Computed values

compound, space group, measured, theory, result
In₂GaScSb₄, #156, -, MACE-MPA-0+D3(BJ) (machine-learned potential), stiffness matrix element C44 5.42 GPa
KScTi₂O₆, #123, -, MACE-MPA-0+D3(BJ) (machine-learned potential), stiffness matrix element C44 35.22 GPa; ν_VRH 0.335; polycrystalline longitudinal elastic wave velocity vl 8.345 km s⁻¹; transverse elastic wave velocity in the polycrystal 4.153 km s⁻¹; ΘD (elastic) 617.4 K
HfSi5N8, R-3m, -, MACE-MPA-0+D3(BJ) (machine-learned potential), stiffness matrix element C44 203.8 GPa; ν_VRH 0.196; polycrystalline longitudinal elastic wave velocity vl 10.11 km s⁻¹; transverse elastic wave velocity in the polycrystal 6.214 km s⁻¹; ΘD (elastic) 977.3 K
Pb2SSe, P3m1, -, DFT-PBEsol, stiffness matrix element C44 11.86 GPa
Mg₂STe, #156, -, PET-OMAD-S (machine-learned potential), stiffness matrix element C44 8.97 GPa; ν_VRH 0.379; polycrystalline longitudinal elastic wave velocity vl 4.271 km s⁻¹; transverse elastic wave velocity in the polycrystal 1.883 km s⁻¹; ΘD (elastic) 209.7 K
TaNbN₂, #156, -, PET-OMAD-S (machine-learned potential), stiffness matrix element C44 42.73 GPa
Sc₆GaTe₂, #189, -, SevenNet-l3i5 (machine-learned potential), stiffness matrix element C44 30.80 GPa; ν_VRH 0.350; polycrystalline longitudinal elastic wave velocity vl 4.662 km s⁻¹; transverse elastic wave velocity in the polycrystal 2.240 km s⁻¹; ΘD (elastic) 264.4 K
Al₂AsSb, #115, -, PET-MAD-S 1.6+D3(BJ) (machine-learned potential), stiffness matrix element C44 44.52 GPa; ν_VRH 0.264; estimated Vickers hardness (empirical correlation) 5.050 GPa; polycrystalline longitudinal elastic wave velocity vl 5.080 km s⁻¹; transverse elastic wave velocity in the polycrystal 2.876 km s⁻¹; ΘD (elastic) 322.5 K
CoAl₃, #123, -, MACE-MPA-0 (machine-learned potential), stiffness matrix element C44 6.96 GPa; ν_VRH 0.384
body-centered cubic Ta, -, "C44 = 81.8 GPa (single crystal, 298 K, adiabatic), Poisson's ratio = 0.35 (annealed), longitudinal speed of sound = 4159 m/s (293 K), transverse speed of sound = 2040 m/s (polycrystal), Debye temperature = 240 K (bcc)", DFT-PBE, stiffness matrix element C44 76.99 GPa; ν_VRH 0.350; polycrystalline longitudinal elastic wave velocity vl 4.157 km s⁻¹; transverse elastic wave velocity in the polycrystal 1.999 km s⁻¹; ΘD (elastic) 254.0 K
SiGe, #187, -, Tersoff (force field), stiffness matrix element C44 50.08 GPa; ν_VRH 0.235; estimated Vickers hardness (empirical correlation) 8.363 GPa; polycrystalline longitudinal elastic wave velocity vl 6.381 km s⁻¹; transverse elastic wave velocity in the polycrystal 3.754 km s⁻¹; ΘD (elastic) 447.0 K
MnZn₅O₆, #156, -, PET-OMat-S (machine-learned potential), stiffness matrix element C44 34.17 GPa; ν_VRH 0.355; polycrystalline longitudinal elastic wave velocity vl 5.808 km s⁻¹; transverse elastic wave velocity in the polycrystal 2.752 km s⁻¹; ΘD (elastic) 394.9 K